First-principles data

isolated slab with 4 metal-atom layers built from bulk ferroelectric Pca21 ZrO2 in the (101) orientation, polarization along c, 1 OH⁻ adsorbed on the positive surface and 1 H⁺ on the negative surface per 37 Å² cell by r2SCAN+rVV10 (remark: not checked against measurements) => surface stress along the cell's 5.06 Å edge (positive if tensile) 0.23 N/m, surface stress perpendicular to the cell's 5.06 Å edge (positive if tensile) 4.55 N/m, magnitude of the shear surface stress along the cell's 5.06 Å edge 1.49 N/m
freestanding Hf0.5Zr0.5O2 membrane with (001) faces and 6 cation layers, derived from the tetragonal P42/nmc polymorph, planes indexed in a 3.6 × 3.6 × 5.2 Å lattice, alternating hafnium and zirconium planes, oxygen adatoms bound as peroxide at 2 per 26 Å² on each face by r2SCAN+rVV10 (remark: not checked against measurements) => surface stress along the cell's 5.06 Å edge (positive if tensile) -0.98 N/m, surface stress perpendicular to the cell's 5.06 Å edge (positive if tensile) -0.79 N/m, magnitude of the shear surface stress along the cell's 5.06 Å edge 2.91 N/m